At the r2SCAN on r2SCAN+rVV10 geometries level, a surface Cu atom (bonded to 9 Cu, and to O of the adsorbate; 0.1 Å above the adsorbate-free surface's top heavy atom) beside intact adsorbed CF3COOH on bare Cu(111) (coverage 1.14 per nm²) shows a ground-state Bader charge of Cu of 0.17 e and a Q_Bader of Cu (final state, incl. core-hole charge) of 0.67 e.